DFT results

* Mg2CdZnS4 (R-3m), point defect Cl_S (next to 3 Cd and 3 Mg), 25% Cl substitution: PBE+D3(BJ) (remark: doubtful) total spin magnetic moment of the cell 0.250 μ_B, highest spin moment of any atom 0.054 μ_B
* wurtzite boron nitride, Zn-for-B substitution, 1 in every 18 substituted: DFT-PBEsol (remark: doubtful) total spin magnetic moment of the cell 0.381 μ_B, highest spin moment of any atom 0.044 μ_B
* Al7AsSb6 (R3m), neutral point defect v_Al (site 3 of 7), 42-atom supercell: DFT (LDA) (remark: doubtful) total spin magnetic moment of the cell 0.984 μ_B
* WMo3S4Se4 (P3m1), point defect P_Se (site 4 of 4), 25% P substitution: PBE+D3(BJ) (remark: doubtful) total spin magnetic moment of the cell 0.089 μ_B, highest spin moment of any atom 0.031 μ_B
* CrTaO4 (Cmmm), Hf substituting for Ta, under -3% of biaxial strain in the (001) plane ({001} on the underlying tetragonal axes), 1 in 4: DFT-PBE total spin magnetic moment of the cell 11 μ_B, highest spin moment of any atom 2.617 μ_B
* ordered CdS0.8Se0.2 (Cm), point defect Mn_Cd (site 3 of 5), 1 out of 15: WC total spin magnetic moment of the cell 5 μ_B, highest spin moment of any atom 4.317 μ_B
* ilmenite cobalt titanium trioxide, point defect Hf_Ti, 1 out of 8: DFT-r2SCAN total spin magnetic moment of the cell 24 μ_B, highest spin moment of any atom 2.543 μ_B
* pyrite-type CdS2 (Pa-3), point defect Cl_S, 6.25% Cl substitution: DFT-PBE (remark: doubtful) total spin magnetic moment of the cell 0.999 μ_B
* cubic strontium titanium trioxide (Pm-3m), Ti-site vanadium, 25% V substitution: PW91+U total spin magnetic moment of the cell 1 μ_B, highest spin moment of any atom 0.722 μ_B
* ZnInAlS4 (I-4), point defect Ge_In, 1 out of 5: DFT (LDA) (remark: doubtful) total spin magnetic moment of the cell 0.950 μ_B
* CsRbFCl (P4mm), neutral point defect v_Cl, 32-atom supercell: DFT (LDA) (remark: doubtful) total spin magnetic moment of the cell 0.000 μ_B, highest spin moment of any atom 0.000 μ_B
* ordered Ge0.5Si2.5N4 (Pm), neutral point defect v_N (site 8 of 8), 28-atom supercell: mBJ (remark: doubtful: the k-mesh, or the interpolation on it, may be too coarse) total spin magnetic moment of the cell 0.500 μ_B
* ordered Sn0.5Si0.5O2 (Cmmm), neutral point defect v_Si, 24-atom supercell: DFT-r2SCAN total spin magnetic moment of the cell 3.999 μ_B, highest spin moment of any atom 0.533 μ_B
* ScAl5N6 (R3), neutral N vacancy (site 1 of 4), 24-atom cell: DFT-PBE (remark: doubtful: the moment doesn't fit the electron count, so bands are partly filled on this k-mesh) total spin magnetic moment of the cell 0.875 μ_B, highest spin moment of any atom 0.037 μ_B
* Al5P2As3 (Imm2), neutral Al-on-As antisite (site 2 of 2), 30-atom cell: DFT-PBEsol (remark: doubtful: the moment doesn't fit the electron count, so bands are partly filled on this k-mesh) total spin magnetic moment of the cell 1.664 μ_B, highest spin moment of any atom 0.131 μ_B
* beta-beryllium monoxide, point defect N_O, 12.5% N substitution: DFT (LDA) total spin magnetic moment of the cell 0.996 μ_B, highest spin moment of any atom 0.678 μ_B